DFT results

r2SCAN+rVV10 with HSE06 band edges predicts that a hexagonal NbN (10-10) contact to Ba3P14 (011) (remark: this method failed a lab check: a barrier's change between two metals on one substrate) has an electron barrier of 1.11 eV and a hole barrier of 1.33 eV. r2SCAN+rVV10 predicts that Al (001) on a RuO2 (100) substrate has a spacing of 0.23 Å.